Calculated properties

HSE06-D3(BJ)//r2SCAN+rVV10 with a ωB97M-V cluster correction predicts that the etch step (*O)2SiF2 + F(g) → (*O)SiF3 + *O• (F• breaking the Si-O back bond, from the Si side) on low-temperature quartz SiO2(0001) with 9.7 F per nm² (1.44 nm² surface cell) (remark: r2SCAN+rVV10 missed its lab check on barriers; semilocal DFT tends to lower or remove radicals' barriers) has an activation barrier (from the adsorbed state) of 0.94 eV, a transition-state energy (relative to the separated reactants) of 0.88 eV and a reverse barrier of 1.33 eV.